Calculated properties

With r2SCAN on r2SCAN+rVV10 geometries, we obtain for a surface Ir atom (bonded to 9 Ir, and to Ti of the adsorbate; level with the adsorbate-free surface's top heavy atom) beside intact adsorbed Ti(OMe)4 on Ir(111) (clean surface) (surface concentration Γ = 0.98 nm⁻²) a Q_Bader of Ir (ground state) of -0.37 e and a Bader charge of Ir with the core hole (hole charge included) of -0.49 e.
Calculations on an Ir substitutional on Ni (IrNi) in NiAl (nickel monoaluminide) (No. 221) with r²SCAN yield a q_Bader(Ir) of -3.52 e, an Ir site moment, m(Ir) of 0 Bohr magnetons, a V_rel of 4.5 Å^3, a minimum Ir-Al distance of 2.53 Å and a minimum Ir-Ni distance of 2.85 Å.